Calculated properties

cubic Ir<sub>6</sub>TaScB (No. 216) was studied in PBE, where its density of states within about 0.2 eV of the Fermi level equals 0.376 states/eV per atom.

Measurements on Pt3V (phase not stated) find an ordered moment of 1 μB (for V, 1.7 K, atomically ordered). Within optB88-vdW, D022 Pt<sub>3</sub>V (No. 139) is found to have a density of states within about 0.2 eV of the Fermi level of 0.890 states/eV per atom, a mean Fermi velocity of 3.202 10⁵ m/s, a spin polarisation near the Fermi level of 31.25 % and a largest spin moment on one atom of 0.625 μB.